Simulation summary

LiAlGeN2 (P-3m1)
functional: r2SCAN+rVV10
ΔEf: -0.70 eV per atom

Ni2(BO3)(NO3) (R32)
functional: r2SCAN+U
ΔEf: -1.29 eV per atom

cadmium diarsenide (CdAs2) (I4_122)
functional: r2SCAN
ΔEf: -0.15 eV per atom
experiment: formation enthalpy -17.5 kJ/mol (tetragonal, 298 K)

Y5Mg9Ga4 (Amm2)
functional: r2SCAN
ΔEf: -0.34 eV per atom

Cu6TaNbTe8 (P-4m2)
functional: HSEsol
ΔEf: -0.39 eV per atom

CaAlGe (P-6m2)
functional: PBE
ΔEf: -0.44 eV per atom

OsTcCl6 (P-31m)
functional: r2SCAN+rVV10
ΔEf: -0.77 eV per atom

layered antiperovskite Li7O2Br3 (I4/mmm)
functional: PBE
ΔEf: -1.60 eV per atom

Lu2ZnZrO6 (P2_1/c)
functional: HSE06
ΔEf: -3.14 eV per atom

Ac3BiSe3 (C2)
functional: r2SCAN+rVV10
ΔEf: -2.06 eV per atom

YCI (C2/m)
functional: r2SCAN+rVV10
ΔEf: -1.06 eV per atom

Cs2MnO2 (I4/mmm)
functional: HSE06
ΔEf: -1.28 eV per atom

BaCu2Sn2 (P4/nmm)
functional: r2SCAN
ΔEf: -0.35 eV per atom

WBe (Pm-3m)
functional: PBE
ΔEf: 0.34 eV per atom

Hg2Ge3S7 (P2)
functional: r2SCAN
ΔEf: -0.29 eV per atom

NbVB4 (Immm), spin-unpolarized
functional: r2SCAN
ΔEf: -0.73 eV per atom